With PBEsol on r²SCAN geometries, we obtain for the I2 stacking fault on (0001) in ZnO (P63mc) a change in electron potential energy across the fault in the direction of the cation face of -0.145 eV.
Calculations on the aqueous equilibrium [Zn(H2O)6]²⁺ + C6H5O7³⁻ ⇌ [Zn(C6H5O7)(H2O)3]⁻ + 3 H2O (ligand, in any protonation state: citrate) with ωB97M-V/SMD//B3LYP-D4 with 12 explicit outer waters (remark: this method missed its lab check; the method's mean absolute error on like measurements is 1.8 log units) yield a log10 K_assoc at T = 25 °C of 10.8 and a standard Gibbs energy of reaction (ΔrG°) at 25 °C of -61.5 kJ mol⁻¹.
Calculations on gaseous GeEtCl (name: chloro(ethyl)germanium) with ωB97X-D3(BJ) yield an E_ZPE of 1.791 eV.
With LAK on r²SCAN geometries, we obtain for an O atom (bonded to 2 In and 1 Ga; 3.17 Å from the defect) at an O vacancy (charge +2; the missing O was bonded to 1 In, 1 Ga and 1 Zn; nearest metals Zn at 2.2 Å, In at 2.2 Å, Ga at 2.3 Å, Zn at 3.3 Å and In at 3.4 Å) in amorphous phase of In-Ga-Zn-O with 4:2:3 cation stoichiometry (remark: such values missed their lab check; a learned potential made the glass) a C_Q(¹⁷O) of 4.97 MHz.
Calculations on an N atom (bonded to 2 C) of intact adsorbed 1,2,4-triazole on Mo(110) with half a monolayer of O adsorbed at three-fold hollows in a (2×1) pattern (at a coverage of 0.89/nm²) with RPBE ΔSCF on r²SCAN+rVV10 geometries (remark: not checked against measurements) yield a core-level N 1s binding-energy shift (relative to N bonded to 2 C in gaseous triazole, after adding the adsorbate-free surface's work function) of -0.97 eV.
With r²SCAN with semicore states, we obtain for an O atom (bonded to 1 In and 2 Ga at 1.81 to 2.15 Å) in amorphous InGaZnO4 of low density (4.75 g/cm³) (defect-free, quenched sample 1) (remark: such values missed their lab check; a learned potential made the glass) a C_Q(¹⁷O) of 4.65 MHz.
Calculations on the elementary step CH₃C(O)N* + O* → CH₂C(O)N* + OH* on Cu(111) with optB88-vdW//rev-vdW-DF2 (remark: not checked against measurements) yield a ΔE_rxn (species adsorbed separately) of 0.79 eV.
Calculations on the aqueous cleavage of the Si-O bond of Si(CH2NH2)(OH)2-OSiH3 (a cluster model of a low-k film or a silane's monolayer) by acid hydrolysis with H3O⁺ (3 additional explicit water molecules, 1 M etchant, associative mechanism) with PBE0-D3(BJ)/SMD//B3LYP-D4 (remark: this method missed its lab check; the change with temperature is unreliable) yield a log10 k (Eyring, per bond, k in s⁻¹, 80 °C, 1 M etchant) of 2.4 and a log10 k (Eyring, per bond, k in s⁻¹, 160 °C, 1 M etchant) of 4.0.
With r²SCAN+rVV10, we obtain for a free-standing (110) film of 10 cation layers cut from polar orthorhombic (Pca21) Hf0.5Zr0.5O2 (polar axis c, Hf and Zr in alternate planes, bare) (remark: the same calculation in HSE06 missed its lab check; the k-mesh can miss a band edge) a depth of the bulk valence band maximum below the average of the two surface vacuum levels of 6.16 eV.
With ωB97M-V//ωB97X-D3(BJ), we obtain for the gas-phase dissociation GeF4(SMe2)⁺ (in loosely held pieces) → GeF3(SMe2)⁺ + F (remark: not checked against measurements) a dissociation energy at 0 K of 2.96 eV.
With r2SCAN, we obtain for an O atom (bonded to 3 Ga at 1.85 to 1.95 Å) in amorphous Ga₂O₃ (a-Ga₂O₃) (no defects, quench #2) (remark: such values missed their lab check; a learned potential made the glass) a C_Q(¹⁷O) of 4.45 MHz and an EFG asymmetry parameter η of 0.70.
Calculations on the reaction La* + F* + Al(CH3)3(g) → La(CH3)* + AlF(CH3)2(g) at a top La atom (originally bonded to 9 F) on LaF3(0001) (1.33 nm² cell) with RPBE//r²SCAN+rVV10 (remark: not checked against measurements) yield a reaction energy for uptake of the ligand of 1.03 eV.